Simulation summary

MACE-MPA-0 (machine-learned potential) gives tetragonal Ag2ZnGeTe4 (I-4) (applied [100]–[001] shear of +2.4%) an energy relative to the unstrained structure of 1.018 meV atom⁻¹ and a shear stress of 0.427 GPa.
DFT (PBEsol) predicts that monoclinic ZrTa2MoSi2 (zirconium tantalum molybdenum silicide) (Cm) has a ρ(300 K) of 51.6 μΩ cm.
HSE06 hybrid DFT gives Ga2AlN2P (Imm2) (+0.5% biaxial strain in the (100) plane) a cell parameter a of 3.377 Å, a b-axis length of 10.18 Å, a c-axis lattice parameter of 4.813 Å, a calculated density of 4.524 g/cm^3, a mean NN distance of 1.994 Å and a shortest bond length from Ga to its first coordination sphere of 1.971 Å.
r2SCAN meta-GGA predicts that Ga5AlP4As2 (Pmm2) has a lowest q = 0 optical phonon frequency ν_opt (minus sign if imaginary) of 66.40 cm^-1, a κ_l,avg (300 K) of 32.74 W/m·K and a lattice thermal conductivity (κ_xx + κ_yy + κ_zz)/3 at 300 K with one isotope per element of 33.34 W/m·K.
DFT-LDA gives La2InSbTe6 (Cm) a formation enthalpy of -0.78 eV atom⁻¹.
HSE06 hybrid DFT gives Pb3Ta2O8 (R-3m) (on the lattice of Ba3Ta2O8) a lowest q = 0 optical phonon frequency ν_opt (minus sign if imaginary) of -51.11 cm^-1.
DFT (PBEsol) predicts that rhombohedral Ga4AlAsP4 (R3m) has a lowest q = 0 optical phonon frequency ν_opt (minus sign if imaginary) of 49.80 cm^-1, a κ_l,avg (300 K) of 32.90 W/m·K, a lattice thermal conductivity κ_⊥ (normal to c) at 300 K of 38.56 W/m·K and a lattice thermal conductivity (κ_xx + κ_yy + κ_zz)/3 at 300 K with one isotope per element of 33.78 W/m·K.
OFR2 predicts that tetragonal intermetallic HfZr2Ru3 (P4/mmm) ([001] axis strained by -4.5%, remaining dimensions unchanged) has a density of states within about 0.2 eV of the Fermi energy of 0.297 states/eV per atom, an energy relative to the unstrained structure of 44.71 meV atom⁻¹ and a stress along the uniaxial loading direction (positive for tension) of -19.08 GPa.